Simulation summary

Calculations on trigonal Si2CGe [No. 156] with RPBE yield a density of states within about 0.4 eV of the Fermi level of 0.207 states/eV per atom.
With DFT (PBE), we obtain for monoclinic Sc3Au3Ga8 [No. 12] a density of states within about 0.4 eV of the Fermi level of 0.419 states/eV per atom.
Calculations on a neutral Cl-on-Ge antisite in Zr2Ge2PCl [P4mm] (24-atom cell) with DFT-LDA yield a density of states within about 0.4 eV of the Fermi level of 0.367 states/eV per atom.
With r2SCAN meta-GGA, we obtain for the neutral zirconium vacancy (V(Zr)) in tetragonal HfZr4N5 [No. 87] (30-atom cell) a density of states within about 0.4 eV of the Fermi level of 0.250 states/eV per atom.
With rev-vdW-DF2, we obtain for the neutral tungsten vacancy (V(W)) in a sheet of TaNbW2S8 (36-atom cell) (remark: doubtful) a density of states within about 0.4 eV of the Fermi level of 0.491 states/eV per atom.
Calculations on Sn substituting for In in InGa3Te4 [P3m1] (1 in 4) with DFT-LDA yield a density of states within about 0.4 eV of the Fermi level of 0.109 states/eV per atom.
Calculations on trigonal Co2IrAl3 [No. 164] with DFT-LDA (remark: doubtful) yield a density of states within about 0.4 eV of the Fermi level of 0.390 states/eV per atom.
Calculations on Ba3N [P63/mcm] with DFT (PBE) yield a density of states within about 0.4 eV of the Fermi level of 0.867 states/eV per atom.
Calculations on hexagonal Ni6Cd2HgPb3 [No. 187] with r2SCAN meta-GGA yield a density of states within about 0.4 eV of the Fermi level of 0.542 states/eV per atom.
With r2SCAN meta-GGA, we obtain for nitrogen-site boron (B(N)) in hexagonal WN [No. 186] (1 in 18) a density of states within about 0.4 eV of the Fermi level of 0.529 states/eV per atom.
Calculations on niobium-site molybdenum (Mo(Nb)) in hexagonal NbPb2 [No. 180] (16.7% Mo) with r2SCAN meta-GGA yield a density of states within about 0.4 eV of the Fermi level of 0.581 states/eV per atom.
With r2SCAN meta-GGA, we obtain for nitrogen-site fluorine (F(N)) in cubic Ti4C3N [No. 221] (1 in 4) a density of states within about 0.4 eV of the Fermi level of 0.246 states/eV per atom.
Calculations on carbon-site nitrogen (N(C)) (next to 2 Mo, 3 Ta and 1 W) in monoclinic Ta2WMoC4 [No. 5] (1 in 12) with DFT (PBEsol) yield a density of states within about 0.4 eV of the Fermi level of 0.483 states/eV per atom.
With LAK, we obtain for the neutral silicon vacancy (V(Si)) (site 3 of 4) in tetragonal Si7C [No. 115] (32-atom cell) a density of states within about 0.4 eV of the Fermi level of 0.167 states/eV per atom.
Calculations on tin-site antimony (Sb(Sn)) in A15 Nb3Sn [No. 223] (25% Sb) with DFT (PBEsol) (remark: doubtful) yield a density of states within about 0.4 eV of the Fermi level of 0.951 states/eV per atom.
With r2SCAN meta-GGA, we obtain for carbon-site silicon (Si(C)) in rock-salt HfC (1 in 27) a density of states within about 0.4 eV of the Fermi level of 0.127 states/eV per atom.